monoclinic LiMgAlF₆ (P2) by r2SCAN → heat of formation -3.7 eV atom⁻¹
rhombohedral BaMg₄SnSb₂ (R3̄m) by vdW-DF-cx → crystal density 4.19 g/cm^3, energy relative to competing phases -1 meV per atom
tetragonal CaGdAlO₄ (I4mm) by r2SCAN → V/N 11 A^3/atom
monoclinic Mn₂Si₂O₇ (Cm) by r²SCAN+U → V/N 11 A^3/atom
Rb3MnBr5 (I4/mcm) by r²SCAN+U+rVV10 (remark: the magnetic order is undecided) → magnetic moment per atom 0.0 μB per atom
Fe2F5 (P-1) by r²SCAN+U → heat of formation -2.6 eV atom⁻¹
Y3GaC (Pm-3m) by r2SCAN → V/N 23 A^3/atom
hexagonal BaBeSi (P6₃/mmc), compare: mixture by PBEsol → volume calculated with the PBEsol functional 23.31 A^3/atom, PBEsol formation enthalpy ΔH_f at 0 K -0.190 eV atom⁻¹
tetragonal Tl₂HgF₄ (P4/mmm) by r2SCAN → computed smallest valence-to-conduction band separation at the same k-point 2.76 eV
SrPb (Cmcm) by r2SCAN → magnetic moment per atom 0.0 μB per atom
CeSi2 (I41/amd) by r2SCAN → crystal density 5.34 g/cm^3, energy relative to competing phases -30 meV per atom, cohesive energy per atom 5.11 eV atom⁻¹, DOS at the Fermi level 0.71 per eV per atom [measured: density 5.45 g/cm³]
monoclinic HfO₂ (P2₁/c) by r²SCAN+rVV10 → crystal density 10.20 g/cm^3, cohesive energy per atom 7.99 eV atom⁻¹ [measured: density 10.108 g/cm³ (monoclinic, baddeleyite type, 298 K, X-ray density), cohesive energy 7.81 eV per atom (monoclinic, atomization enthalpy at 298 K, thermochemical cycle)]
BaPb2F6 (I4/mmm) by PBE0 → computed smallest valence-to-conduction band separation at the same k-point 6.82 eV, crystal density 6.71 g/cm^3, energy relative to competing phases 5 meV per atom
monoclinic LiFe₄RuO₈ (C2/m) by r²SCAN+U → magnetic moment per atom 0.1 μB per atom
triclinic CoTiVS₄ (P1̄) by r2SCAN → maximum local magnetic moment 2.05 Bohr magnetons, saturation magnetic polarisation J_s 0.00 T, energy of the lowest non-ferromagnetic order relative to the ferromagnetic state -68 meV per magnetic atom
Sr2MnGaO5 (Cmc21) by r2SCAN → heat of formation -2.6 eV atom⁻¹